First-principles data

Compound  System  Theory  Remark  Vacuum level at the polarization's positive face minus that at its negative face [eV]
unsupported (011) nanosheet comprising 8 cationic layers of orthorhombic Pca21-Hf0.5Zr0.5O2  P ∥ c, alternating Hf/Zr planes, 4 H2O(ads) per face and 1 H⁺ moved (P+ face → P− face) per 37 Å²  r2SCAN+rVV10  not checked against measurements; some molecules are loosely bound and turn easily; sensitive to the arrangement of H  0.18
a free-standing (101) film of 8 cation layers cut from polar orthorhombic (Pca21) HfO2  polar axis c, with 4 H2O taken up on each face per 36 Å² cell  PBEsol on r2SCAN+rVV10 geometries  not checked against measurements; it may have no barrier to the lower form; some molecules are loosely bound and turn easily; sensitive to the arrangement of H; only metastable  -1.16